Computed values

Q: What does r2SCAN+rVV10 give for the reaction GeCl4 → GeCl3* + Cl* on Ge(100)-p(2×2) (bare surface, buckled dimers) (slab cell with a surface area of 1.28 nm²)?
A: The length of the new Ge-Ge bond in the product is 2.46 Å and the length of the new Cl-Ge bond in the product is 2.19 Å.